1. CaCdO2 (P4/mmm): PBE+D3 (remark: doubtful: it includes the strain energy of another functional's geometry) excess enthalpy over a mechanical mixture of Fm-3m CdO and Fm-3m CaO -5.493 meV atom⁻¹